{"compound": "triclinic Ca2Sb2O6(O2)", "space_group": "P-1, #2", "method": "DFT-r2SCAN", "avg. Bader charge (Ca) [e]": 1.64, "avg. Bader charge (Sb) [e]": 3.02, "avg. Bader charge (O) [e]": -1.17}
{"compound": "tetragonal AgAuIn", "space_group": "I4mm, #107", "method": "DFT-r2SCAN", "avg. Bader charge (Ag) [e]": -0.02, "avg. Bader charge (Au) [e]": -0.63, "avg. Bader charge (In) [e]": 0.65}
{"compound": "Rh3Se8", "space_group": "R-3", "method": "DFT-r2SCAN", "avg. Bader charge (Rh) [e]": 0.28, "avg. Bader charge (Se) [e]": -0.10}
{"compound": "orthorhombic Mg2FeGa3", "space_group": "Cmcm, #63", "method": "DFT-r2SCAN", "avg. Bader charge (Mg) [e]": 1.57, "avg. Bader charge (Fe) [e]": -0.45, "avg. Bader charge (Ga) [e]": -0.90}
{"compound": "hexagonal Ti5Ge3N", "space_group": "P63/mcm, #193", "method": "DFT-r2SCAN", "avg. Bader charge (Ti) [e]": 1.32, "avg. Bader charge (Ge) [e]": -1.62, "avg. Bader charge (N) [e]": -1.75}
{"compound": "monoclinic Mn2(SO4)(OH)2", "space_group": "C2/c, #15", "method": "r²SCAN+U", "avg. Bader charge (Mn) [e]": 1.59, "avg. Bader charge (H) [e]": 0.61, "avg. Bader charge (S) [e]": 4.07, "avg. Bader charge (O) [e]": -1.41}
{"compound": "Ni4Zn3", "space_group": "R-3", "method": "DFT-r2SCAN", "avg. Bader charge (Ni) [e]": -0.19, "avg. Bader charge (Zn) [e]": 0.25}
{"compound": "tetragonal AgHg2GaSe4", "space_group": "I-42m, #121", "method": "r²SCAN+rVV10", "avg. Bader charge (Ag) [e]": 0.34, "avg. Bader charge (Hg) [e]": 0.43, "avg. Bader charge (Ga) [e]": 1.08, "avg. Bader charge (Se) [e]": -0.57}
{"compound": "trigonal TiNb4Mo", "space_group": "P-3m1, #164", "method": "DFT-r2SCAN", "avg. Bader charge (Ti) [e]": 1.01, "avg. Bader charge (Nb) [e]": -0.03, "avg. Bader charge (Mo) [e]": -0.91}
{"compound": "monoclinic La6Sb2TeS3", "space_group": "C2/m, #12", "method": "r²SCAN+rVV10", "avg. Bader charge (La) [e]": 1.56, "avg. Bader charge (Sb) [e]": -1.65, "avg. Bader charge (Te) [e]": -1.37, "avg. Bader charge (S) [e]": -1.56}
{"compound": "CuMg3Sn2S8", "space_group": "Imm2", "method": "DFT-r2SCAN", "avg. Bader charge (Cu) [e]": 0.71, "avg. Bader charge (Mg) [e]": 1.69, "avg. Bader charge (Sn) [e]": 1.70, "avg. Bader charge (S) [e]": -1.15}
{"compound": "monoclinic Ba8PdPtAg2", "space_group": "P2/m, #10", "method": "DFT-r2SCAN", "avg. Bader charge (Ba) [e]": 0.89, "avg. Bader charge (Pd) [e]": -1.84, "avg. Bader charge (Pt) [e]": -2.01, "avg. Bader charge (Ag) [e]": -1.65}